r2SCAN run on low-density amorphous InGaZnO4 (4.75 g/cm³), Zn atom (bonded to 4 O at 1.91 to 2.01 Å), pristine, quenched model 7 (remark: such values missed their lab check; a learned potential made the glass) finished: zinc-67 quadrupolar coupling C_Q = 15.7 MHz, ηQ = 0.22
rev-vdW-DF2 run on subsurface interstitial C under the W(110) surface, 1.8 C atoms/nm², most stable site up to 2.15 Å deep (remark: this method missed its lab check on pure metals) finished: absorption energy E_abs (C from gaseous CH4 minus 2 H2, negative values exothermic) = 2.06 eV, energy difference ΔE with respect to C at the surface adsorption site = 1.20 eV
PBEsol run on WSi2, step along [1-11] on the (110) surface, C11b structure, unreconstructed, one layer high, from the vicinal (2 1 -1) surface with terraces 5.9 Å wide, third lowest-energy edge termination in PBEsol at midway chemical potentials, whose least coordinated atom is W with 5 neighbours, with 1 fewer Si atom per period than the crystal and its terraces would have finished: decrease in step formation energy per step period upon structural relaxation = 203 meV, number of extra broken bonds per step period relative to the terraces (3.13 Å cutoff) = 4, period along the step edge = 4.52 Å, h_step = 2.27 Å
HSE06 run on zinc blende BN, vacant N site, charge +2, spin 1/2, about Td symmetry, nucleus: B with 4 N at 1.54 to 1.61 Å, 2.39 Å from the atom with the most spin, mean of 12 alike (remark: in a test radical the isotropic part was over 25% off the all-electron value) finished: ¹¹B Fermi contact term A_iso = 3.76 MHz, axial part b of the boron-11 hyperfine tensor (where A∥ = a + 2b) = 0.72 MHz
r²SCAN+rVV10 run on free-standing (110) slab of polar orthorhombic (Pca21) Hf0.5Zr0.5O2 with 8 cation layers, polar axis: c, ordering: alternate Hf and Zr planes, adsorbate loading per face: 1 HF per 37 Å² (remark: not checked against measurements) finished: CN_eff (cation layer 1 from the surface, two-face average) = 5.9, CN_eff (cation layer 2 from the surface, two-face average) = 6.5, CN_eff (cation layer 3 from the surface, two-face average) = 6.8, CN_eff (cation layer 4 from the surface, two-face average) = 6.8
PBE0-D3(BJ)//ωB97X-D3(BJ) run on gas-phase dissociative ionization e⁻ + SiMe(NMe2)3 → SiMe(NMe2)2⁺ + NMe2 + 2 e⁻ (remark: not checked against measurements) finished: thermodynamic energy threshold E_thr at 0 K = 9.15 eV
B3LYP-D4/C-PCM with no outer waters run on aqueous [Co(H2O)6]³⁺, octahedral, singlet finished: oxygen–hydrogen bond length for the most positive hydrogen = 0.976 Å, ZPVE = 414.8 kJ mol⁻¹, harmonic wavenumber of the Co–ligand breathing mode (symmetric stretch) = 479 1/cm, CN(Co) = 6
RPBE ΔSCF on r²SCAN+rVV10 geometries run on bare (0001)-oriented ruthenium surface, surface Ru atom (bonded to 9 Ru, and to Ta of the adsorbate; 0.1 Å below the adsorbate-free surface's top heavy atom) beside intact adsorbed TaCl5, at a coverage of 0.99/nm² (remark: its lab check passed, but had no case like this) finished: Ru 3d5/2 XPS peak position on a Fermi-referenced binding-energy scale calibrated with one measured line = 279.62 eV, Ru 3d5/2 BE shift from the substrate signal = -0.38 eV
HSE06 run on near-interfacial oxygen vacancy in the SiO2/Si(001) system, 1.3 Å into the amorphous SiO2 from interface 1, total charge +1, reaction: Si-H-Si → Si-Si + H on a nearby anion (remark: one path at one site in one model; not checked against measurements) finished: ETS − EIS = 2.27 eV
PBE0-D3(BJ)//ωB97X-D3(BJ) run on gas-phase CF3NF2 fragmentation yielding CF3 and NF2, parent molecule: pentafluoromethylamine (remark: not checked against measurements) finished: BDE(0 K) = 2.46 eV
HSE06 (partly with r²SCAN force constants) + T-matrix and Boltzmann transport run on 3C-SiC (F-43m), Rh replacing Si, defect charge +1, concentration 1e20 cm⁻³, carrier-phonon scattering not included (remark: the same calculation in r2SCAN missed its lab check on dopants that give free carriers; the defect's scattering is probably a little low; may not be converged in the phonon mesh; from a small supercell, whose images affect the defect strongly) finished: decrease in the lattice contribution to the thermal conductivity at 300 K = 59 %, excess thermal resistivity at 300 K = 2.7 m K/kW
r²SCAN+rVV10 run on bare (0001) surface of α-Al2O3, band of the umbrella of CH3 bonded to Si (3 modes per cell) at the reacting site after the step SiMe3(NMe2) → SiMe3* + NMe2*, simulation cell of 1.4 nm² (remark: such values missed their lab check in r2SCAN+rVV10; the product may have lower forms) finished: harmonic frequency ω of the band's lowest-frequency mode = 1245 1/cm, highest harmonic normal-mode frequency within the band = 1265 1/cm, harmonic frequency ω seen with the IR field perpendicular to the surface plane = 1262 1/cm, harmonic vibrational wavenumber for polarisation in the surface plane = 1252 1/cm
PBE0-D3(BJ)//ωB97X-D3(BJ) run on gaseous CBr3, name: tribromomethyl radical (remark: not checked against measurements) finished: vertical ionization energy = 8.14 eV, EA (vertical) = 0.95 eV, adiabatic electron affinity (AEA) = 2.16 eV, vertical electron detachment energy of the anion = 3.17 eV
rev-vdW-DF2 run on CH3NCH2* → CH3NCH* + H* step on ruthenium/silicon-terminated CsCl-type RuSi(110) finished: stretched C-H bond length in the TS geometry (bond breaking) = 1.53 Å, magnitude of the imaginary vibrational wavenumber at the saddle point, slab kept rigid = 653 1/cm, net adsorbate charge at the transition state from Bader analysis = -0.27 e, zero-point energy correction to the forward activation energy = -0.15 eV
r2SCAN run on diamond cubic Si (Fd-3m), C on Si's site next to Sn on Si's site, charge 0, C3v symmetry, atom: the defect's C, with 3 Si and 1 Sn as neighbours finished: largest eigenvalue of the on-site force-constant matrix (all other atoms held fixed) = 15.1 eV/Å², on-site IFC (intermediate axis, other atoms fixed) = 14.9 eV/Å², minimum principal value of the onsite force-constant tensor Φii (all other atoms clamped) = 12.0 eV/Å²
r²SCAN+rVV10 run on free-standing (100) slab of polar orthorhombic (Pca21) ZrO2 with 6 cation layers, c-axis polarization, substitution of 2 F for one O on both sides of the slab (1 per side, cell area 26 Å²) (remark: not checked against measurements) finished: specific surface energy (mean of both faces, relative to the crystal and free HF and H2O at 0 K) = 0.1 J/m2, E_rel w.r.t. bulk monoclinic P21/c, HF(g) and H2O(g) at 0 K = 53.4 meV per cation, bulk energy difference ΔE, parent phase minus monoclinic (P21/c) phase = 34.8 meV per cation, ΔE_rxn per O exchanged for 2 F (clean-slab reference, HF consumed, H2O formed, negative if favored) = -2.725 eV, abs(E_vac(top face) − E_vac(bottom face)) = 0.00 eV, ionisation potential shift relative to the clean slab (measured from the bulk valence band maximum, averaged over the two faces) = 0.41 eV
HSE06-D3(BJ)//r²SCAN+rVV10 run on amorphous Ta2O5 with 4.7 OH per nm², reaction O-H* + Hf(NMe2)4 → O-Hf(NMe2)3* + HNMe2 (Hf(NMe2)4 = tetrakis(dimethylamido)hafnium) at a full inhibitor layer of butanethiol (bound by BuSH + OH* → C4H9S* + H2O; 3.1 per nm²), 1.27 nm² cell (remark: not checked against measurements; from a constrained structure, not a true saddle; one patch of a glass that a learned potential made; the slab has a lower form) finished: ETS − E(separated reactants) = -0.71 eV, activation energy Ea referenced to the adsorbed state = 0.81 eV
transition-state theory on PBEsol with r²SCAN+rVV10's prefactor run on isolated molybdenum adatom on the (110) surface of copper subjected to 3% tensile biaxial strain (remark: not checked against measurements; the adatom is metastable, as it's lower once it enters or rearranges the surface; the prefactor is assumed, and may be tenfold off) finished: site-exchange rate per path with a top-layer atom, 25 °C = 1.3e+09 s⁻¹, site-exchange rate per path with a top-layer atom, 100 °C = 5.3e+09 s⁻¹, site-exchange rate per path with a top-layer atom, 250 °C = 2.7e+10 s⁻¹, site-exchange rate per path with a top-layer atom, 400 °C = 6.5e+10 s⁻¹
HSE06-D3(BJ)//r²SCAN+rVV10 with a CCSD(T) cluster correction run on Si(110) surface with its remaining dangling bonds terminated by H, reaction Ge2H6(g) → GeH3* + GeH3* (dissociative adsorption) at two bonded surface atoms (bare Ge and bare Ge), surface supercell of 1.25 nm² (remark: r2SCAN+rVV10 missed its lab check on barriers; other bonds change too; the product isn't quite the equation's) finished: reverse activation barrier Ea(rev) = 1.09 eV
ωB97X-D3(BJ) run on gaseous Pt(CH3)3I finished: net dipole moment = 4.54 D
rev-vdW-DF2 run on Rh(PF3)4 adsorbed on Si-terminated MnP-type RhSi(011) (axes b < a < c) (remark: some starts fell apart, so it may be short-lived) finished: nearest-neighbour Rh_ads–Si_surf distance = 2.58 Å, shortest adsorbate-surface Rh-Rh bond length = 2.97 Å, nearest-neighbour P_ads–Rh_surf distance = 2.38 Å, max. Rh-P bond length (adsorbate) = 2.53 Å, max. F-P bond length (adsorbate) = 1.74 Å
r2SCAN run on rock salt Al0.67Sc0.33N with Gd on 8.33% of the cation sites, stress-free, one quasi-random Al28Sc16Gd4N48 cell (remark: not checked against measurements) finished: a lattice parameter = 4.324 Å
r²SCAN+rVV10 on rescaled rev-vdW-DF2 geometries run on W in place of one N atom 0.8 Å below the N-terminated ε-TaN(10-11) surface, W moves off-site on relaxation (remark: the same calculation in rev-vdW-DF2 missed its lab check on pure metals; reference state: metastable, as a structure with a displaced host atom lies over 1 eV lower) finished: segregation energy relative to the equivalent site 4.8 Å below the surface (negative if this site is favored) = -6.63 eV
PBE0-D3(BJ)/SMD//B3LYP-D4 run on aqueous cleavage of the Si-O bond of Si(OSi(OH)3)F2-OSi(OH)3 (a cluster model of SiO2) by water, associative mechanism, in pure water, 3 extra water molecules treated explicitly (remark: this method missed its lab check; the change with temperature is unreliable) finished: log10 of the Eyring rate constant per bond (s⁻¹) in pure water at 80 °C = 6.1, log10 of the Eyring rate constant per bond (s⁻¹) in pure water at 160 °C = 5.6